a Ge dangling bond (backed by two O and one Ge) near the interface of GeO2 on Ge(001) (model 2), 1.1 Å into the amorphous GeO2 from interface 1, total charge 0, reaction: Ge• + H2 → Ge-H + H by RPBE (remark: one path at one site in one model; the products have a lower arrangement; not checked against measurements) → energy of the final state relative to the neutral dangling bond alone and H2 in the gas 1.89 eV
Ga DB backed by three N atoms near the GaN(1-100)/Si3N4 interface, 0.7 Å into the GaN from interface 1, total charge 0, reaction: Ga• + H2 → Ga-H + H by DFT (r2SCAN) (remark: one path at one site in one model; the end was held apart, and is no minimum; not checked against measurements) → energy of the final state relative to the neutral dangling bond alone and H2 in the gas 1.65 eV